Calculated properties

rhombohedral InRh3Ca2 (R-3m, no. 166) by r²SCAN → bulk modulus B 111 GPa
MnV2F6 (P42/mnm) by r2SCAN+U → bulk modulus B 103 GPa
monoclinic potassium iron disulfide (C2/c, no. 15) by r²SCAN → bulk modulus B 21 GPa
orthorhombic CoOCl (Pmmn, no. 59) by r2SCAN+U+rVV10 → bulk modulus B 47 GPa
rhombohedral RhAlO3 (R3m, no. 160) by r²SCAN → bulk modulus B 244 GPa
tetragonal Th2KSi6N11 (P4bm, no. 100) by r²SCAN → bulk modulus B 152 GPa
MgZnTe2 (I-42d) by r²SCAN → bulk modulus B 43 GPa
rhombohedral Sn3Bi3LaSe3S9 (R3c, no. 161) by r²SCAN → bulk modulus B 31 GPa
cubic In3ZnN4 (P-43m, no. 215) by r²SCAN → bulk modulus B 137 GPa
orthorhombic Bi2CdSr2 (Cmc2_1, no. 36) by r2SCAN+rVV10 → bulk modulus B 31 GPa
tetragonal Zn2GeON2 (I-4m2, no. 119) by r²SCAN → bulk modulus B 176 GPa
tetragonal Au4Pd2Sr (I4/mmm, no. 139) by r²SCAN → bulk modulus B 116 GPa
orthorhombic Al2MgSiN4 (Cmc2_1, no. 36) by r²SCAN → bulk modulus B 199 GPa
rhombohedral Bi3SbS6 (R-3m, no. 166) by r2SCAN+rVV10 → bulk modulus B 36 GPa
tetragonal Al4AgNa2Si2 (P4/nmm, no. 129) by r²SCAN → bulk modulus B 52 GPa
monoclinic ordered Sc0.125Al0.875N (Pm, no. 6) by r²SCAN → bulk modulus B 199 GPa